formula  system  method  remark  ⁶⁷Zn NQCC (C_Q) [MHz]
amorphous InGaZnO4 of low density (5.24 g/cm³)  Zn atom (bonded to 3 O and 1 H; to 4 O without the defect; 1.73 Å from the defect) at an O vacancy holding one H (charge +1; as H on metal; the missing O was bonded to 1 In, 1 Ga and 1 Zn; nearest metals Ga at 1.6 Å, Zn at 2.1 Å, In at 2.5 Å, Zn at 3.0 Å and In at 3.6 Å)  LAK on r2SCAN geometries  such values missed their lab check; a learned potential made the glass  32.5